Computed values

[HSE06 at r2SCAN's lattice] zinc-blende SiGe, pair made of a B-on-Ge substitution and a vacancy on the Si sublattice (B_Ge–V_Si), an ordered alloy, charge +1, C3v symmetry, local vibrational mode: the 2nd highest of 4, mostly of atoms other than the defect's B, degenerate, in a phonon gap (remark: its lab check passed, but had no case like this): harmonic wavenumber for a supercell of 64 lattice sites with single-k-point sampling = 336 cm⁻¹
[PBEsol ΔSCF on r2SCAN+rVV10 geometries] clean Ta(110), C atom (bonded to H, N and C, and to Ta of the surface; C-N 1.40 Å, C-C 1.43 Å, C-surface Ta 2.27 Å) of intact adsorbed pyridine, adsorption density 0.81 nm⁻² (remark: its lab check passed, but had no case like this): C 1s core-level binding energy relative to EF (calibrated against one experimental peak) = 285.27 eV
[RPBE//rev-vdW-DF2] reaction SiH3Cl* → SiH3* + Cl* on Si-terminated IrSi(011) (axes b < a < c) precovered with 4.4 PF3 per nm², lateral cell area: 1.57 nm² (remark: not checked against measurements; an adsorbed state may be short-lived): reaction energy at infinite separation of the adsorbed species = 0.30 eV
[r2SCAN] quartz (silicon dioxide) in #154, pair made of a S-on-O substitution and a Zr-on-Si substitution (S_O–Zr_Si), total magnetization (μB): 0 for q = +2, 1 for q = +1, metastable minimum for q = +1 (remark: it has rearranged away from the named sites; one vibration describes it poorly; such values missed their lab check): energy of the effective phonon mode at charge +2, 1D configuration coordinate for the +2/+1 transition = 32 meV, S (q = +1, from the q = +2 geometry) = 180, energy of the effective phonon mode at charge +1, 1D configuration coordinate for the +2/+1 transition = 17 meV
[r2SCAN] cobalt monosilicide in #198, B20 structure, [100] uniaxial tensile loading, lateral stresses relaxed to zero: interatomic distance of the most elongated Co-Si neighbor pair at 27.5% strain in tension = 3.349 angstrom, interatomic distance of the most elongated Co-Si neighbor pair at 30% strain in tension = 3.596 angstrom
[ωB97M-V//ωB97X-D3(BJ) (ωB97X-V for some structures)] ligand redistribution WHBr4(g) + SiH4(g) → WH2Br3(g) + SiH3Br(g): κ_Eckart (highest TS, 100 °C) = 1, κ_Eckart (highest TS, 200 °C) = 1, κ_Eckart (highest TS, 300 °C) = 1, κ_Eckart (highest TS, 400 °C) = 1
[ωB97M-V//PBE0-D3(BJ)] gas-phase reaction Hf(tBu)(OMe)3 → Hf(OMe)3 + tBu (remark: not checked against measurements): Gibbs energy change on reaction at 700 K and 1 bar = 128 kJ mol⁻¹
[rev-vdW-DF2] reaction Rh(MeCp)(chd)* → Rh(chd)* + (MeCp)* on Rh(111) precovered with 1.3 (MeCp) per nm², 1.57 nm² cell, chd: 1,3-cyclohexadiene (remark: the saddle is mainly another motion than the bond's breaking): breaking Rh-C bond distance at the TS = 2.27 angstrom, ν‡ (magnitude of the imaginary frequency, fixed slab) = 43 cm⁻¹, net charge on the adsorbate at the saddle point (Bader partitioning) = -0.03 e, ZPE correction to the forward barrier = -0.08 eV
[r2SCAN] ZnO (P63mc) with Cd on 1.39% of the Zn sites (5.9×10²⁰ cm⁻³), periodic array of neutral dopants, at the undoped r2SCAN lattice, no spin-orbit coupling (remark: not checked against measurements): conduction electron group velocity as a fraction of the undoped band's at the filling level for one electron per dopant atom, corrected for folding by the dopant superlattice = 1, unfolded conduction-band spectral weight at the Fermi level expected for one electron per dopant = 99 %, site-projected CB weight on Cd (at the filling level for 1 electron/dopant) = 1.6 %, projected weight of the undoped conduction band on the atom to be replaced, at the level one electron per dopant would reach = 0.6 %
[LAK on r2SCAN geometries] a-In-Zn-O (cation ratio In:Zn = 1:5), O atom (bonded to 3 In and 1 Zn; 3.88 Å from the defect) at interstitial H (charge -1; as a hydroxyl; nearest metals Zn at 2.5 Å, Zn at 2.5 Å, Zn at 2.6 Å, Zn at 2.7 Å and In at 2.9 Å) (remark: such values missed their lab check; a learned potential made the glass; it may ionize in a larger cell; metals trap two of the electrons, and in HSE06 such forms are almost never as stable as charge +1; includes a lasting rearrangement of the glass; the sign means little, as η is near 1): C_Q(¹⁷O) = 2.34 MHz
[LAK on r2SCAN geometries] Si-doped InN (P63mc, 1.39% of In sites substituted, 4.5×10²⁰ cm⁻³), neutral dopants in a periodic supercell, undoped r2SCAN lattice parameters, without SOC (remark: the same calculation in HSE06 missed its lab check): Moss–Burstein shift from rigid-band filling of the pure host to the same electron concentration = 1.280 eV, optical effective mass for the same electron doping modeled by a rigid Fermi-level shift in the undoped host = 0.325 m_0, unscreened plasmon energy of the undoped host at matched electron density in the rigid-band approximation (RBA) = 1.37 eV
[HSE06] wurtzite AlN in P63mc, Pd on Al's site, charge +1, spin 1, about C3v symmetry, nucleus: Al with 4 N at 1.87 to 1.89 Å, 3.18 Å from the atom with the most spin, mean of 6 alike (remark: the isotropic part lacks core polarization): smallest-magnitude principal component of A(²⁷Al) = 0.12 MHz, intermediate-magnitude principal value of the ²⁷Al hyperfine tensor = -1.95 MHz, largest-magnitude principal value of the ²⁷Al hyperfine tensor = -2.43 MHz
[TASK] In on Al's site near the interface of Al2O3 on As-terminated In0.5Ga0.5As(001), 0.4 Å into the amorphous Al2O3 from interface 1, the upper (001) face of In0.5Ga0.5As terminated in arsenic, at a site bonded to 4 oxygen atoms (remark: one site in one model; includes a wider rearrangement of the stack; not converged with the cell's size; the same calculation in HSE06 missed its lab check): 0/-2 CTL relative to the In0.5Ga0.5As VBM = 0.40 eV
[r2SCAN+rVV10] F-covered Au(111) at a coverage of 3.4 F atoms/nm², starting from the clean surface, removal of one surface atom as Au(g), A = 0.87 nm² per surface cell (remark: not checked against measurements; an upper bound): energy required for removal at the least strongly held site found, any ligands being taken from the surface = 4.20 eV
[r2SCAN+rVV10] glassy ZnSnO3, reaction Zn-O + NH3 → Zn-NH2 + H-O of one molecule with one Zn-O bond, site: one bond selected for low TS energy, length: 2.01 Å, attacked Zn neighbours: 4 O, leaving O neighbours: 2 Sn + 1 Zn, angles to the bond at O: 98°, 132° (remark: this method missed its lab check on reaction energies; a learned potential made the glass; other bonds change too; the search is unsure in glasses with a metal; the energy may include a settling of the glass): E(product) − E(empty glass) − E(free molecule) = 0.53 eV
[HSE06] O vacancy with added 2 H near the interface of SiO2 on the polar faces of 4H-SiC, depth 3.1 Å in a-SiO2 from interface 1, on Si-face 4H-SiC (0001) (remark: one site in one model; its depth differs with its charge; not checked against measurements): binding energy (positive if bound) relative to 2 separate atoms of interstitial H 4.1 Å into the amorphous SiO2 (Fermi level at mid-gap of 4H-SiC) = 3.50 eV, binding energy (positive if bound) relative to 2 separate atoms of interstitial H 4.1 Å into the amorphous SiO2 (Fermi level at the CBM of 4H-SiC) = 3.61 eV
[r2SCAN] amorphous indium gallium zinc oxide with an atomic ratio of In:Ga:Zn = 1:4:1, O atom (bonded to 3 Ga; 1.77 Å from the defect) at an O vacancy (charge +2; the missing O was bonded to 3 Ga; nearest metals Ga at 2.4 Å, Ga at 2.8 Å, Ga at 2.9 Å, Ga at 3.2 Å and Ga at 3.3 Å) (remark: not checked against measurements; a learned potential made the glass; includes a lasting rearrangement of the glass; without the cell's charged background, about 0.2 eV higher per unit of positive charge; with the core hole its sign may differ): initial-state chemical shift of the O 1s binding energy from its mean in the defect-free film = 0.37 eV, O 1s BE shift (initial state only, same atom, defective minus pristine) = 0.28 eV
[PBEsol ΔSCF on r2SCAN+rVV10 geometries] clean Cu(111), N atom (in C2H6N; bonded to 2 C, and to 2 Cu of the surface) of the adsorbed product of the step Ta(NMe2)5 → Ta(NMe2)4* + NMe2*, adsorption density 1.14 nm⁻² (remark: not checked against measurements; the product may have lower forms; the hole is probably overscreened in this small cell): core-level N 1s binding-energy shift (relative to N bonded to 2 C and Ta in gaseous Ta(NMe2)5, a mean over 5 such atoms, after adding the adsorbate-free surface's work function) = -0.08 eV
[ωB97M(2)//ωB97M-V] the gas-phase reaction Bi(iPr)3 → BiH(iPr)2 + propene (remark: not checked against measurements): ΔH^‡(298 K), single step = 231.0 kJ mol⁻¹
[r2SCAN molecular dynamics] pristine monoclinic HfO2(-111), one impact of a neutral 25 eV F atom, 0° incidence, aim 0.1 Å from the highest Hf atom, line of flight 1.69 Å from O at 0 Å and 0.10 Å from Hf at −0.9 Å relative to the top, T_slab = 0 K (remark: not checked against measurements; the pseudopotentials make the closest collision's repulsion too high; the total energy wasn't well conserved; one trajectory, not a mean): exit energy of the reflected F = 14.72 eV, percentage of initial kinetic energy retained by the reflected fluorine = 58.9 %
[r2SCAN+rVV10] amorphous GeO2, reaction Ge-O + CH3OH → Ge-OCH3 + H-O of one molecule with one Ge-O bond, at one 1.77 Å bond picked for a low product, with the attacked Ge bonded to 4 O, and the leaving O to 2 Ge at an angle of 111° to the bond, in the product (remark: a learned potential made the glass; other bonds change too; the attacked bond doesn't fully break): Ge(attacked)–O(leaving) distance = 1.81 angstrom, distance from the molecule-derived O to the attacked Ge site = 1.77 angstrom, O–H distance (O from the molecule, H the transferred atom) = 2.64 angstrom, distance of the transferred hydrogen atom from the leaving oxygen atom = 0.98 angstrom
[RPBE on r2SCAN geometries] ruthenium monoaluminide in #221, vacancy-mediated migration of W, solute W substituted for Ru plus an Ru vacancy as the starting pair, whose minimum-energy configuration has W on the Al site, rich conditions bounded by the pure elements or by vacancies forming spontaneously, ignoring competing phases (remark: the same calculation in r2SCAN missed its lab check; an upper bound; diffusion in real samples may be far faster): Q with thermal equilibrium vacancies (Ru-rich limit) = 3.39 eV, Q with thermal equilibrium vacancies (Al-rich limit) = 2.12 eV
[PBE0-D3(BJ)//ωB97X-D3(BJ)] gas-phase protolysis Rh(EtCp)(chd) + PH3 → Rh(PH2)(chd) + EtCpH, EtCpH: 1-ethylcyclopentadiene, chd: 1,3-cyclohexadiene (remark: the same calculation in ωB97M-V missed its lab check on transition metals' reaction enthalpies): ΔH_rxn at 298 K = 164.3 kJ mol⁻¹
[ωB97M-V//ωB97X-D3(BJ)] gas-phase dissociation Si(OMe)3(acac)⁻ → Si(OMe)2(acac) + OCH3⁻, acac: acetylacetonato (remark: not checked against measurements): E_diss at 0 K = 2.34 eV
[LAK on r2SCAN geometries] a-In-Ga-O (cation ratio In:Ga = 2:1), O atom (bonded to 2 In and 1 Ga; 2.84 Å from the defect) at interstitial H (charge +1; as a hydroxyl; nearest metals In at 2.3 Å, Ga at 2.4 Å, Ga at 2.7 Å, In at 3.0 Å and In at 3.2 Å) (remark: such values missed their lab check; a learned potential made the glass): C_Q(¹⁷O) = 5.30 MHz
[rev-vdW-DF2] reaction Ni(EtCp)2* → Ni(cyclo[C(CHCH3)CHCHCHCH])(EtCp)* + H* on Al/Ni-terminated NiAl(110) precovered with 7.3 CH3 per nm², lateral cell area: 1.64 nm² (remark: this method missed its lab check on clean surfaces' barriers): forward barrier Ea,fwd, referenced to the adsorbed reactant = 1.11 eV, transition-state energy relative to the gas-phase reactant = 0.36 eV, difference in gas-referenced transition-state energy between the covered and clean surfaces (covered − clean) = 0.53 eV
[r2SCAN+rVV10//rev-vdW-DF2] reaction IrCp(CO)2* → IrCp(CO)* + CO* on Ir(111) precovered with 7.4 O per nm², lateral cell area: 1.61 nm² (remark: the same calculation in rev-vdW-DF2 missed its lab check on clean surfaces' barriers; it binds differently on the clean surface): difference in gas-referenced transition-state energy between the covered and clean surfaces (covered − clean) = 0.93 eV
[r2SCAN+rVV10] bixbyite In2O3(111), hydroxylated, bridging OH at 3.4 per nm², etch step *In + *OH + HF(g) + HF(g) → *In-F + HF(g) + H2O(g) (HF turning OH into H2O, with a second HF as the proton's relay), 1.78 nm² slab model: new In-F bond length in the product = 2.22 angstrom
[r2SCAN] m-zirconium oxide, pair made of a Cl-on-O substitution and a La-on-Zr substitution (Cl_O–La_Zr), 0 charge state, on the oxygen site with 3 zirconium neighbors between 2.05 and 2.16 Å (remark: such values missed their lab check): initial-state O 1s core-level binding-energy shift relative to the perfect crystal, averaged over 3 atoms 2.3 Å from the defect center = -0.16 eV, initial-state O 1s BE shift vs. pristine bulk (one atom, 2.7 Å from defect center) = -0.28 eV, initial-state O 1s BE shift vs. pristine bulk (one atom, 3.0 Å from defect center) = -0.08 eV, initial-state O 1s core-level binding energy shift relative to pristine bulk for an atom 3.5 Å from the defect center (3rd highest value among 3 inequivalent site types at that distance) = -0.27 eV, initial-state O 1s BE shift vs. pristine bulk (2-atom average, 3.5 Å from defect center, 2nd highest value of 3 site types there) = -0.12 eV, initial-state ΔEB(O 1s), defective minus perfect crystal, for a single atom 3.5 Å from the defect centre (highest signed value of 3 site types there) = -0.05 eV
[rev-vdW-DF2] one palladium atom incorporated on the titanium sublattice of Al3Ti at 4.0 Å below the aluminum-terminated (110) face: height of the palladium atom over the uppermost atoms of the pristine surface = -3.99 angstrom, Pd offset from the lattice site = 0.04 angstrom, d_min(Pd–Al) = 2.67 angstrom, Bader net atomic charge Q(Pd) = -1.57 e, maximum host-atom displacement Δr_max = 0.06 angstrom
[ωB97M-V//ωB97X-D3(BJ)] gas-phase protolysis Rh(EtCp)(cod) + HCOOH → Rh(HCOO)(cod) + EtCpH, EtCpH: 1-ethylcyclopentadiene, cod: 1,5-cyclooctadiene (remark: this method missed its lab check on activation energies; part of the path wasn't followed, so the barrier may be higher): activation enthalpy at 298 K relative to the separated reactants on the singlet surface = 104.6 kJ mol⁻¹
[optB86b-vdW on r2SCAN geometries] Ru2Al3 in #139, vacancy-mediated migration of vanadium, substitutional on the Ru site, paired with V_Ru (remark: not checked against measurements; an upper bound; activation energies built on it missed their lab check): in-plane migration barrier, (001) plane = 3.16 eV, upper bound on the barrier to 3D long-range migration, Em = 6.24 eV, energy of the highest solute–vacancy exchange transition state above the lowest-energy solute–vacancy pair = 2.72 eV